Calculated properties

We ran DFT (r2SCAN) on CoRu5Ir6 [Immm] and found that its mean Bader charge on cobalt atoms is 0.49 e, its mean Bader charge on ruthenium atoms is 0.26 e and its mean Bader charge on iridium atoms is -0.30 e.
When La3Ni2Si4 [No. 12] is calculated with DFT (r2SCAN), the ε″ (interband, 3 eV) is 12 and the ε″ (interband, 5 eV) is 10.
We ran DFT (r2SCAN) on Cs2Pu3O6 [No. 12] and found that its density of states at the Fermi energy including spin-orbit interaction is 0.56 per eV per atom.
When Y12Ni6Ge [No. 204] is calculated with DFT (r2SCAN), the elastic modulus c11 is 95.9 GPa, the elastic modulus c12 is 42.2 GPa and the elastic modulus c44 is 23.8 GPa.
When K3Au5In [Imma] is calculated with DFT (r2SCAN), the formation energy is -0.38 eV/atom.
We ran DFT (r2SCAN) on LaPtIn2 [No. 63] and found that its ε″ (interband, 0.5 eV) is 53, its ε″ (interband, 0.75 eV) is 34, its ε″ (interband, 1 eV) is 22, its ε″ (interband, 1.25 eV) is 17, its ε″ (interband, 1.5 eV) is 17 and its ε″ (interband, 2 eV) is 16.
We ran hybrid DFT (HSE06) on Rb3IrF6 [No. 12] and found that its computed Eg^dir is 4.71 eV, its computed Eg^SOC is 4.19 eV and its computed smallest same-k valence-to-conduction gap with SOC is 4.25 eV.
When Na3Cu2O4 [No. 14] is calculated with DFT (r2SCAN), the net magnetic moment μ is 0.00 μB/atom.